compound	case	functional	mean length of its O-Hf bonds to the surface (before the kick) [Å]	net Bader charge of the kicked oxygen atom prior to recoil [e]	mean partial charge from Bader analysis on the hafnium attached to it before momentum transfer [e]
adsorbate-free monoclinic HfO2(-111)	recoil ejection of O from the surface, O recoil perpendicular to and away from the surface, outermost site, 2 O–Hf surface bonds, cell area 1.31 nm², 0 K	DFT-r2SCAN	1.96	-1.20	2.60